First-principles data

1. Ca/Si co-substituted wurtzite Al₀.₆₇Sc₀.₃₃N with cation-site fractions of 2.08% Ca and 2.08% Si, stress-free, one quasi-random Al30Sc16SiCaN48 cell: r2SCAN+rVV10 longitudinal sound speed along c at open circuit 8.80 km/s
2. B-doped wurtzite Al₀.₆₇Sc₀.₃₃N with B on 8.33% of cation sites, (0001) film at +3% biaxial strain, one quasi-random Al28Sc16B4N48 cell: r2SCAN+rVV10 (remark: not checked against measurements) longitudinal sound speed along c at open circuit 8.04 km/s
3. wurtzite-type AlN doped with magnesium on 8.33% of the cation sites and oxygen on 8.33% of the anion sites, stress-free, one quasi-random Al44Mg4N44O4 cell: r2SCAN longitudinal sound speed along c at open circuit 10.80 km/s
4. Ga-doped wurtzite Al₀.₆₇Sc₀.₃₃N with Ga on 8.33% of cation sites, (0001) film at +2% biaxial strain, one quasi-random Al28Sc16Ga4N48 cell: LDA (remark: not checked against measurements) longitudinal sound speed along c at open circuit 8.03 km/s
5. Sc-doped wurtzite AlN with Sc on 16.7% of cation sites, (0001) film at -3% biaxial strain, one quasi-random Al40Sc8N48 cell: LDA (remark: not checked against measurements) longitudinal sound speed along c at open circuit 10.38 km/s
6. Ca/Zr co-substituted wurtzite AlN with cation-site fractions of 25% Ca and 25% Zr, stress-free, one quasi-random Al24Ca12Zr12N48 cell: PBEsol longitudinal sound speed along c at open circuit 6.93 km/s
7. Be/Sn co-substituted wurtzite GaN with cation-site fractions of 25% Be and 25% Sn, stress-free, one quasi-random Ga24Be12Sn12N48 cell: PBEsol (remark: not checked against measurements) longitudinal sound speed along c at open circuit 7.45 km/s
8. Y-doped wurtzite Al₀.₆₇Sc₀.₃₃N with Y on 8.33% of cation sites, (0001) film at 0% biaxial strain, one quasi-random Al28Sc16Y4N48 cell: r2SCAN (remark: not checked against measurements) longitudinal sound speed along c at open circuit 8.32 km/s